{"compound": "Hg2SnSiP4", "space_group": "I-4", "method": "N12", "remark": "without LO-TO splitting", "top optical phonon [cm⁻¹]": 459}
{"compound": "BaTiV2O8", "space_group": "C2/m, monoclinic", "method": "SevenNet-l3i5+D3(BJ) (machine-learned potential)", "remark": "without LO-TO splitting", "top optical phonon [cm⁻¹]": 937}